First-principles data

ZnSnSb2 (space group I-42d) (-3% biaxial strain in the (110) plane, other dimensions held) was studied in PBEsol, where its E_strained − E_unstrained equals 21.17 meV atom⁻¹ and its mean biaxial stress (tension positive) equals -3.876 GPa.